[r2SCAN on r2SCAN+rVV10 geometries] Ru(0001)-(2×2) with 0.25 ML of O in hcp sites, Cl atom (bonded to Ti, and to Ru of the surface; one of 2 alike) of intact adsorbed TiCl4, adsorbate coverage of 0.99 per nm² (remark: partly dissociated, with a bond stretched by over 18%; at best metastable, as a reacted form is lower; a bond of the surface opens): ground-state partial charge on Cl from Bader analysis = -0.54 e, net Bader charge of the core-ionized chlorine atom, core-hole charge included = -0.01 e, adsorbate Bader electron gain in the core-hole state (overstates charge transfer) = 0.59, max–min spread in initial-state Cl 2p3/2 chemical shifts among like atoms = 0.12 eV
[r2SCAN on r2SCAN+rVV10 geometries] NH2/NH3-terminated AlN(0001) (3:1, one adsorbate on each top Al atom), Cl atom (bonded to Hf; accepting an H bond from N; one of 4 alike) of intact adsorbed HfCl4, adsorbate coverage of 1.00 per nm² (remark: the slab has an unscreened polarization field): ground-state partial charge on Cl from Bader analysis = -0.67 e, net Bader charge of the core-ionized chlorine atom, core-hole charge included = 0.04 e, adsorbate Bader electron gain in the core-hole state (overstates charge transfer) = 0.18, max–min spread in initial-state Cl 2p3/2 chemical shifts among like atoms = 0.33 eV
[r2SCAN on r2SCAN+rVV10 geometries] amorphous SiO2 with a surface OH density of 4.1 nm⁻², Cl atom (in AlCl2; bonded to Al) of the adsorbed product of the step O-H* + AlCl3 → O-AlCl2* + HCl, adsorbate coverage of 0.69 per nm² (remark: one small patch, and a learned potential made the glass; the surface is metastable, as it has a lower form; the product may have lower forms): ground-state partial charge on Cl from Bader analysis = -0.80 e, net Bader charge of the core-ionized chlorine atom, core-hole charge included = 0.05 e, adsorbate Bader electron gain in the core-hole state (overstates charge transfer) = 0.10
[r²SCAN] tetragonal Ru2Al3 in #139, Cl_i diffusion, highest saddle point along the three-dimensional migration path, Cl adjacent to 4 Al and 2 Ru: partial charge on chlorine from Bader analysis = -1.14 e, QTAIM atomic basin volume of Cl = 14.8 Å³
[r2SCAN on r2SCAN+rVV10 geometries] amorphous InGaZnO4 with a surface OH density of 6.9 nm⁻², Cl atom (in Cl3Hf; bonded to Hf; one of 2 alike) of the adsorbed product of the step O-H* + HfCl4 → O-HfCl3* + HCl, adsorbate coverage of 0.86 per nm² (remark: one small patch, and a learned potential made the glass; the surface is metastable, as it has a lower form; the product may have lower forms): ground-state partial charge on Cl from Bader analysis = -0.66 e, net Bader charge of the core-ionized chlorine atom, core-hole charge included = 0.09 e, adsorbate Bader electron gain in the core-hole state (overstates charge transfer) = 0.17, max–min spread in initial-state Cl 2p3/2 chemical shifts among like atoms = 0.16 eV
[r2SCAN on r2SCAN+rVV10 geometries] silicon (100) surface (2×1) whose dimers each carry one hydrogen atom and one OH group, with all the groups on the same side of the row, Cl atom (in ClMoO2; bonded to Mo) of the adsorbed product of the step O-H* + MoO2Cl2 → O-MoO2Cl* + HCl, adsorbate coverage of 0.85 per nm² (remark: the product may have lower forms; less sure, as electrons probably drifted into a level that the hole pulls down): net Bader charge of the core-ionized chlorine atom, core-hole charge included = 0.12 e, adsorbate Bader electron gain in the core-hole state (overstates charge transfer) = 0.32
[r2SCAN on r2SCAN+rVV10 geometries] uncovered (111) face of iridium, Cl atom (in Cl2Si; bonded to Si, and to Ir of the surface) of reacted SiHCl3 (split into Cl2Si (on Ir), H (on Ir) and Cl (on Ir)), adsorbate coverage of 0.98 per nm² (remark: other products may be lower): ground-state partial charge on Cl from Bader analysis = -0.66 e, net Bader charge of the core-ionized chlorine atom, core-hole charge included = -0.07 e, adsorbate Bader electron gain in the core-hole state (overstates charge transfer) = 0.72
[r2SCAN on r2SCAN+rVV10 geometries] pristine NiAl (110) facet, Cl atom (bonded to Al, and to Al of the surface; one of 2 alike) of intact adsorbed AlMeCl2, adsorbate coverage of 1.08 per nm²: ground-state partial charge on Cl from Bader analysis = -0.86 e, net Bader charge of the core-ionized chlorine atom, core-hole charge included = -0.14 e, adsorbate Bader electron gain in the core-hole state (overstates charge transfer) = 0.40
[r2SCAN on r2SCAN+rVV10 geometries] (0001)-oriented α-Al2O3 with its surface hydroxylated to 15.3 bridging OH per nm², Cl atom (in Cl2HSi; bonded to Si; accepting an H bond from O; one of 2 alike) of the adsorbed product of the step O-H* + SiHCl3 → O-SiHCl2* + HCl, adsorbate coverage of 0.73 per nm² (remark: the product may have lower forms): ground-state partial charge on Cl from Bader analysis = -0.77 e, net Bader charge of the core-ionized chlorine atom, core-hole charge included = 0.01 e, adsorbate Bader electron gain in the core-hole state (overstates charge transfer) = 0.14
[r2SCAN on r2SCAN+rVV10 geometries] uncovered (111) face of copper, Cl atom (in Al2Cl5; bonded to Al; one of 2 alike) of reacted Al2Cl6 (split into Al2Cl5 (on Cu) and Cl (on Cu)), adsorbate coverage of 1.14 per nm² (remark: other products may be lower): ground-state partial charge on Cl from Bader analysis = -0.75 e, net Bader charge of the core-ionized chlorine atom, core-hole charge included = -0.07 e, adsorbate Bader electron gain in the core-hole state (overstates charge transfer) = 0.70
[r2SCAN on r2SCAN+rVV10 geometries] pristine RuAl (110) facet, Cl atom (bonded to Al and 2 Ru of the surface) of reacted HfCl4 (split into Cl3Hf (on Al and Ru) and Cl (on Al and Ru)), adsorbate coverage of 1.00 per nm² (remark: other products may be lower): ground-state partial charge on Cl from Bader analysis = -0.64 e, net Bader charge of the core-ionized chlorine atom, core-hole charge included = -0.12 e, adsorbate Bader electron gain in the core-hole state (overstates charge transfer) = 0.54
[r2SCAN on r2SCAN+rVV10 geometries] surface-hydroxylated m-HfO2(-111) (2.3 OH_t and 2.3 OH_br per nm²), Cl atom (bonded to B, and to Hf of the surface; one of 2 alike) of intact adsorbed BCl3, adsorbate coverage of 0.76 per nm² (remark: a bond of the surface opens): ground-state partial charge on Cl from Bader analysis = -0.71 e, net Bader charge of the core-ionized chlorine atom, core-hole charge included = 0.02 e, adsorbate Bader electron gain in the core-hole state (overstates charge transfer) = 0.17, max–min spread in initial-state Cl 2p3/2 chemical shifts among like atoms = 0.30 eV
[r²SCAN] cubic ZnSe in #216, Cl_Se at the (111) intrinsic stacking fault, in the q = +1 charge state: Bader charge on Cl at the site closest to the fault plane = -0.68 e, shortest interatomic distance from Cl at the site adjacent to the fault plane (closest site) = 2.629 angstrom, Q_Bader(Cl), far from the fault = -0.67 e, dNN(Cl) far from the fault = 2.629 angstrom
[r²SCAN] tetragonal CuAl2 in #140, Cl_i diffusion, at the highest saddle for diffusion along [001], Cl next to 2 Al, host Al displaced off the lattice sites: partial charge on chlorine from Bader analysis = -1.16 e, QTAIM atomic basin volume of Cl = 19.2 Å³
[r2SCAN on r2SCAN+rVV10 geometries] hydroxylated wurtzite ZnO(0001), with 5.6 bridging OH per nm², Cl atom (in Cl3Si; bonded to Si; one of 3 alike) of reacted SiCl4 (split into Cl3Si (on O) and Cl (on Zn)), coverage 0.92 per nm² (remark: the slab has an unscreened polarization field; other products may be lower): ground-state partial charge on Cl from Bader analysis = -0.76 e, net Bader charge of the core-ionized chlorine atom, core-hole charge included = 0.01 e, adsorbate Bader electron gain in the core-hole state (overstates charge transfer) = 0.15, max–min spread in initial-state Cl 2p3/2 chemical shifts among like atoms = 0.36 eV
[r2SCAN on r2SCAN+rVV10 geometries] bare Mo(110), Cl atom (bonded to Si, and to Mo of the surface; one of 2 alike) of intact adsorbed Si(nPr)Cl3, coverage 0.89 per nm² (remark: at best metastable, as a reacted form is lower): ground-state partial charge on Cl from Bader analysis = -0.77 e, net Bader charge of the core-ionized chlorine atom, core-hole charge included = -0.17 e, adsorbate Bader electron gain in the core-hole state (overstates charge transfer) = 0.50
[r2SCAN on r2SCAN+rVV10 geometries] 4H-SiC(0001) slab with one H atom bonded to each top-layer Si atom, Cl atom (in Cl3Hf; bonded to Hf; Cl-Hf 2.29 Å; one of 2 alike) of the adsorbed product of the step Si-H* + HfCl4 → Si-HfCl3* + HCl, adsorbate coverage of 1.02 per nm² (remark: the product may have lower forms): ground-state partial charge on Cl from Bader analysis = -0.56 e, net Bader charge of the core-ionized chlorine atom, core-hole charge included = 0.11 e, adsorbate Bader electron gain in the core-hole state (overstates charge transfer) = 0.25
[r2SCAN on r2SCAN+rVV10 geometries] Si0.5Ge0.5(100)(2×1) surface with one hydrogen atom bonded to each end of every dimer, Cl atom (bonded to Si of the surface) of reacted Cl2 (split into Cl (on Ge) and Cl (on Si)), adsorbate coverage of 0.82 per nm² (remark: one random arrangement of the alloy; other products may be lower): ground-state partial charge on Cl from Bader analysis = -0.77 e, net Bader charge of the core-ionized chlorine atom, core-hole charge included = -0.02 e, adsorbate Bader electron gain in the core-hole state (overstates charge transfer) = 0.23
[r2SCAN on r2SCAN+rVV10 geometries] hydroxylated (-111) surface of monoclinic ZrO2 with 4.5 bridging OH groups per nm², Cl atom (bonded to Zr of the surface; accepting an H bond from O) of reacted Si(nPr)Cl3 (split into C3H7Cl2Si (on O and Zr) and Cl (on Zr)), adsorbate coverage of 0.75 per nm² (remark: other products may be lower): ground-state partial charge on Cl from Bader analysis = -0.73 e, net Bader charge of the core-ionized chlorine atom, core-hole charge included = 0.03 e, adsorbate Bader electron gain in the core-hole state (overstates charge transfer) = 0.20
[r2SCAN on r2SCAN+rVV10 geometries] bare β-Si3N4(0001), Cl atom (bonded to H, and to Si of the surface) of intact adsorbed HCl, coverage 0.67 per nm² (remark: the surface is metastable, as it has a lower form; at best metastable, as a reacted form is lower): ground-state partial charge on Cl from Bader analysis = -0.32 e, net Bader charge of the core-ionized chlorine atom, core-hole charge included = 0.19 e, adsorbate Bader electron gain in the core-hole state (overstates charge transfer) = 0.28
[r2SCAN on r2SCAN+rVV10 geometries] uncovered (110) face of tungsten, Cl atom (bonded to Hf) of intact adsorbed HfCl4, adsorbate coverage of 0.88 per nm²: ground-state partial charge on Cl from Bader analysis = -0.63 e
[r2SCAN on r2SCAN+rVV10 geometries] distorted cubic TaN(100) without adsorbates, Cl atom (bonded to Ta of the surface) of reacted SiMe3Cl (split into C3H9Si (on Ta) and Cl (on Ta)), adsorbate coverage of 0.65 per nm² (remark: the thin slab distorts; the surface is metastable, as it has a lower form; other products may be lower): ground-state partial charge on Cl from Bader analysis = -0.67 e, net Bader charge of the core-ionized chlorine atom, core-hole charge included = -0.01 e, adsorbate Bader electron gain in the core-hole state (overstates charge transfer) = 0.41
[r2SCAN on r2SCAN+rVV10 geometries] clean anatase TiO2(101) surface, Cl atom (bonded to Ti of the surface) of reacted MoOCl4 (split into Cl3MoO (on O and Ti) and Cl (on Ti)), adsorbate coverage of 0.86 per nm² (remark: other products may be lower): ground-state partial charge on Cl from Bader analysis = -0.56 e, net Bader charge of the core-ionized chlorine atom, core-hole charge included = 0.07 e, adsorbate Bader electron gain in the core-hole state (overstates charge transfer) = 0.27
[r2SCAN on r2SCAN+rVV10 geometries] clean C54 TiSi2(001) surface, Cl atom (bonded to Zr, and to Ti of the surface; Cl-Zr 2.77 Å, Cl-surface Ti 2.64 Å; one of 2 alike) of intact adsorbed ZrCl4, adsorbate coverage of 0.64 per nm² (remark: the thin slab distorts; the surface is metastable, as it has a lower form; partly dissociated, with a bond stretched by over 18%): ground-state partial charge on Cl from Bader analysis = -0.71 e, net Bader charge of the core-ionized chlorine atom, core-hole charge included = -0.06 e, adsorbate Bader electron gain in the core-hole state (overstates charge transfer) = 0.52
[r2SCAN on r2SCAN+rVV10 geometries] La2O3(0001) (hexagonal phase, clean surface), Cl atom (bonded to 3 La of the surface) of the adsorbed product of the step MoO2Cl2 → MoO2Cl* + Cl*, adsorbate coverage of 0.83 per nm² (remark: the product may have lower forms): ground-state partial charge on Cl from Bader analysis = -0.76 e
[r²SCAN] 2H-WSe2, complex of a P-on-Se substitution and a Cl-on-Se substitution, 2H polytype, at the measured lattice, charge 0, atom: Cl with 3 W at 2.47 Å, part of the defect: ground-state q_Bader(Cl) = -0.56 e
[r²SCAN] Rh in Fm-3m, Cl migration by the interstitial mechanism, at the highest saddle for diffusion in three dimensions, Cl next to 7 Rh: partial charge on chlorine from Bader analysis = -0.39 e, QTAIM atomic basin volume of Cl = 11.2 Å³
[r²SCAN] one chlorine atom introduced into the amorphous Ta4N5 structure, in one cell, at the highest saddle of the easiest endless path, with nearby atoms Ta 2.47, N 2.53, N 2.55, Ta 2.55, N 2.58, Ta 2.60, Ta 2.78, N 2.81, Ta 2.81, Ta 2.96 Å away (remark: a learned potential made the glass): Cl net atomic charge (Bader partitioning) = -0.77 e, approximate partial atomic volume of chlorine = 18.5 Å³, maximum host-atom displacement (N atom) = 1.26 angstrom
[r²SCAN] cuprite Cu2O, complex of a vacant O site and a Cl-on-O substitution, charge -1, atom: Cl with 5 Cu at 2.15 to 2.72 Å, part of the defect: ground-state q_Bader(Cl) = -0.65 e